First-principles data

* [Zr(C<sub>5</sub>HF<sub>6</sub>O<sub>2</sub>)(OH)<sub>3</sub>(H<sub>2</sub>O)] (solvent: water), octahedral, singlet, ligand bound by 2 carbonyl O; ligand, in any protonation state: hexafluoroacetylacetonate: ωB97M-V/SMD//B3LYP-D4 with 12 explicit outer waters total intrinsic atomic orbital charge on the outer waters 0.14 e
* ZrSi<sub>2</sub> (No. 63), freestanding nanowire (growth direction [001], diameter 1.56 nm), 42 atoms per repeat, as Zr14Si28, 300 K, current along the wire: RPBE on rescaled r²SCAN geometries (remark: not checked against measurements; partly reconstructed from the ideal cut) ballistic conductance (Fermi level shifted by -0.2 eV) 4.38 G₀, ballistic conductance (Fermi level shifted by -0.1 eV) 6.08 G₀, ballistic conductance (Fermi level shifted by +0.1 eV) 7.31 G₀, ballistic conductance (Fermi level shifted by +0.2 eV) 5.38 G₀
* zinc-blende InP (No. 216), arsenic at the indium position, net spin 1 μB at charge +1 and 0 μB at charge 0: r2SCAN meta-GGA (remark: such barriers missed their lab check, and real ones can be far lower) classical capture barrier from the configuration-coordinate curves (electron capture at charge +1) 0.07 eV, Marcus capture barrier (electron capture at charge +1) 0.07 eV, classical capture barrier from the configuration-coordinate curves (hole capture at charge 0) 0.40 eV, Marcus capture barrier (hole capture at charge 0) 0.33 eV
* hydroxylated hexagonal-phase La<sub>2</sub>O<sub>3</sub> (0001) (OH coverage = 10.0 nm⁻²), reaction O-H* + O-ZrCl3* → (O)2ZrCl2* + HCl (later ligand exchange; following O-H* + ZrCl4 → O-ZrCl3* + HCl; the grafted Zr is bonded to one O and two OH of the surface), 1.20 nm² cell: HSE06-D3(BJ)//r²SCAN+rVV10 (remark: not checked against measurements) reaction energy (to the separated products, at the best site found) 1.80 eV
* AlNi<sub>3</sub> (No. 221), random substitution of nickel by aluminum, 2.9 per 100 lattice sites, or 4% of the Ni sites, begun with parallel moments: DFT (PBEsol) (remark: any ferromagnetism of this host is weak, and may not be real) mean size of an atom's magnetic moment 0.09 μB, largest size of an atom's magnetic moment 0.23 μB
* HO<sub>2</sub>⁻ cleavage of the Si–N bond in Si(NH<sub>2</sub>)(OH)<sub>2</sub>–NH<sub>2</sub> (Si3N4 cluster model) in aqueous solution, without O–O bond scission, 3 further explicit waters, etchant at 1 mol/L, associative path: LC-ωPBE-D3(BJ)/SMD//B3LYP-D4 (remark: this method missed its lab check) Gibbs energy of the product complex relative to the separated reactants (25 °C) -27.1 kJ/mol
* bare Pt(111), ordered monolayer of the phosphonic acid C11H25O3P (R-PO(OH)2 → RPO3H* + ½ H2, R = undecyl): optB88-vdW on rev-vdW-DF2 geometries (remark: not checked against measurements; a small difference, which magnifies errors) reaction energy per added molecule (on going from 3.75 to 4.28 per nm², negative if favourable) -1.6 eV
* gas-phase proton-transfer reaction Si(OCH<sub>3</sub>)<sub>4</sub> + N<sub>2</sub>H<sub>4</sub> → Si(NHNH<sub>2</sub>)(OCH<sub>3</sub>)<sub>3</sub> + CH<sub>3</sub>OH: transition-state theory with Eckart tunneling on ωB97M-V//ωB97X-D3(BJ) (remark: this method missed its lab check on rates) log10 of the reaction probability per collision (100 °C, high-pressure limit) -20.9, log10 of the reaction probability per collision (200 °C, high-pressure limit) -17.7, log10 of the reaction probability per collision (300 °C, high-pressure limit) -15.6, log10 of the reaction probability per collision (400 °C, high-pressure limit) -14.0
* vacancy-compensated Ca-doped Pca2₁ Hf<sub>0.5</sub>Zr<sub>0.5</sub>O<sub>2</sub>, Ca on 6.25% of cation sites and vacancies on 3.12% of O sites, (001) film at -2% biaxial strain, one quasi-random Hf15Zr15Ca2O62 cell, lowest unconstrained path found for polarization reversal in 32 formula units: r²SCAN+rVV10 (remark: not checked against measurements; the path passes a structure below both polar states) switching barrier 17.3 meV per formula unit
* bond cleavage in HCOOH* to yield CHOH* and O* on Mo(110) with an acetylacetonate adlayer of 2.3 ligands nm⁻², 1.75 nm² cell, acac: acetylacetonate: r²SCAN+rVV10//rev-vdW-DF2 (remark: not checked against measurements; the layer has a lower arrangement that the search missed) reaction energy (each species adsorbed separately) -1.68 eV
* alpha-Al<sub>2</sub>O<sub>3</sub> (No. 167), gallium-calcium pair (Ga<sub>Al</sub>–Ca<sub>Al</sub>), charge 0, spin 1/2, about C1 symmetry, nucleus: O with 3 Al at 1.87 to 2.00 Å, with the most spin: HSE06 hybrid DFT principal ¹⁷O hyperfine value (smallest in size) 36.3 MHz, principal ¹⁷O hyperfine value (middle in size) 36.6 MHz, principal ¹⁷O hyperfine value (largest in size) -236 MHz, core-polarization part of the isotropic ¹⁷O hyperfine coupling 76.6 MHz
* interstitial Zn in PSG, P/Si = 0.125, charge 0, mean over cells: PBEsol on r²SCAN geometries (remark: not checked against measurements; the glass is a bond-switching model) barrier to migrate 10 Å from its lowest site 1.57 eV
* F/H-terminated GaN(10-10) (one F per surface Ga, one H per surface N), etch step *Ga + *NH + HF(g) + H2O(g) → *Ga-F + *NH-H + H2O(g) (HF splitting its H-F bond over Ga and NH, with H2O as the proton's relay), 0.99 nm² cell: r²SCAN+rVV10 (remark: the product has a lower form) length of the new Ga-F bond in the product 1.83 Å, length of the new N-H bond in the product 1.03 Å
* excess Rh atom in non-crystalline GeO<sub>2</sub>, charge 0, mean over cells' lowest sites: r2SCAN meta-GGA (remark: not checked against measurements; a learned potential made the glass) solution energy (against bulk Rh) 2.11 eV, solution energy (against a free Rh atom) -3.29 eV
* CaMgSi<sub>2</sub>O<sub>6</sub> with an amorphous structure, reaction Ca-O + NH3 → Ca-NH2 + H-O of one molecule with one Ca-O bond, lowest found in a search over such bonds: r²SCAN+rVV10 (remark: this method missed its lab check on reaction energies; a learned potential made the glass; the search is unsure in glasses with a metal; the attacked bond doesn't fully break) reaction energy (from the free gas and the empty glass, negative if favourable) 0.41 eV
* gaseous Zr(NH2)2Cl2: ωB97X-D3(BJ) dipole moment 3.44 D
* oxidative addition PtCl2(CO)(g) + PH3(g) → PtH(PH2)Cl2(CO)(g): CCSD(T)//ωB97X-D3(BJ) (remark: the same calculation in ωB97M-V missed its lab check on activation energies; its basis overbinds saddles with such heavy atoms, so the barrier is probably too low) activation enthalpy at 298 K (from separated reactants, singlet path) -76.0 kJ/mol
* RhCl(PF3)2* + B* → Rh(PF3)2* + BCl* on Rh(100): optB88-vdW//rev-vdW-DF2 (remark: this method puts whole depositions too far uphill; a bond is so stretched that an adsorbate may be little more than its pieces; a ligand is bound by another atom than usual) reaction energy (each species adsorbed separately) 0.37 eV
* amorphous oxide of In and Ga in the atomic ratio 1:1, O atom (neighbours Ga at 1.85 Å (which has 4 O), Ga at 1.88 Å (5 O), In at 2.21 Å (5 O); 3.9 Å from the defect) at an O vacancy (charge +2; the missing O was bonded to 2 In and 1 Ga; nearest metals In at 2.1 Å, In at 2.7 Å, Ga at 3.0 Å, Ga at 3.0 Å and Ga at 3.2 Å): r2SCAN meta-GGA (remark: not checked against measurements; a learned potential made the glass; includes a lasting rearrangement of the glass; without the cell's charged background, about 0.2 eV higher per unit of positive charge; with the core hole its sign may differ) initial-state O 1s binding-energy shift (relative to its element's mean in the defect-free film) -0.15 eV, initial-state O 1s binding-energy shift (relative to the same atom without the defect) -0.53 eV
* Cu(CH3N(CH3)CH2C(CH3)O) adsorbed on Al/Cu-terminated η2-CuAl(001) (axes b < c < a): r²SCAN+rVV10//rev-vdW-DF2 (remark: the same calculation in rev-vdW-DF2 missed its lab check) formation energy (against Cu(s), CH4(g), H2O(g), NH3(g) and H2(g)) 3.93 eV
* monoclinic HfO<sub>2</sub> (No. 14), zirconium-magnesium pair (Zr<sub>Hf</sub>–Mg<sub>Hf</sub>), charge -2, atom: Mg with 7 O at 2.02 to 2.50 Å, part of the defect: HSE06 ΔSCF on r²SCAN geometries (remark: such values missed their lab check, which had only other elements; the frozen core may make Mg's shifts 10 to 20% too large) core-level Mg 2p binding-energy shift (relative to Mg on Hf's site at charge -2) 0.04 eV
* reaction in which H<sub>2</sub>SO<sub>5</sub> oxidizes the Si-Si bond of the silicon model cluster Si(SiH<sub>3</sub>)<sub>3</sub>-SiH<sub>3</sub> in water, 3 further explicit waters, etchant at 1 mol/L, its parts already together, one-step oxidation: ωB97M-V/SMD//B3LYP-D4 (remark: this method missed its lab check) Gibbs energy of the reactant complex relative to the separated reactants (25 °C) 32.8 kJ/mol, Gibbs energy of the transition state relative to the separated reactants (2 Si-O bonds form, Si-Si breaks, O-O breaks and 2 H transfers, 25 °C) 132.6 kJ/mol, Gibbs energy of the product complex relative to the separated reactants (25 °C) -447.7 kJ/mol
* BP (F-43m) at a substitutional Be doping level of 6.7×10²⁰ cm⁻³ (B-site dopant fraction x = 1.56%), periodic array of neutral dopants, at the undoped r2SCAN lattice, no spin-orbit coupling: HSE06 on r²SCAN geometries (remark: this method missed its lab check) computed change in the band gap on doping (between the host-like band edges) -0.091 eV
* amorphous oxide of Ga and Zn in the atomic ratio 1:1, Ga atom (bonded to 4 O; 3.80 Å from the defect) at interstitial H (charge -1; as a hydroxyl; nearest metals Zn at 2.2 Å, Zn at 2.5 Å, Ga at 2.7 Å, Ga at 2.8 Å and Ga at 3.0 Å): r2SCAN meta-GGA (remark: such values missed their lab check; a learned potential made the glass; metals trap two of the electrons) quadrupole coupling C_Q of ⁷¹Ga 22.2 MHz, field-gradient asymmetry η 0.68